{"formula": "NaAgO", "sg": "I4/mmm", "case": "initially I-4m2", "xc": "GGA-PBEsol", "calculated Eg [eV]": 1.3}
{"formula": "InCuSn", "sg": "I4/mmm", "xc": "PET-MAD-S 1.6 (machine-learned potential)", "ΔEf [eV atom⁻¹]": 0.1}